Computed values

| Crystal | Space group | System | Method | Remark | Isotropic ¹⁷⁷Hf hyperfine coupling a [MHz] | Axial ¹⁷⁷Hf hyperfine coupling b (A∥ = a + 2b) [MHz] |
|---|---|---|---|---|---|---|
| monoclinic HfO2 | P21/c, no. 14 | point defect Sn_Hf, charge -1, spin 1/2, about C1 symmetry, nucleus: Hf with 7 O at 2.06 to 2.23 Å, 4.0 Å from the atom with the most spin, mean of 2 alike | HSE06 | this charge is never the stable one; the isotropic part lacks core polarization | 6.98 | 0.75 |